{"compound": "cubic Nb3Rh4Sb4", "space_group": "P-43m, cubic", "method": "DFT (r2SCAN)", "incompressibility [GPa]": 142}
{"compound": "SrHf(AsO4)2", "space_group": "C2/m", "system": "(11-2) surface", "method": "DFT (r2SCAN)", "surface energy σ [J/m^2]": 0.68}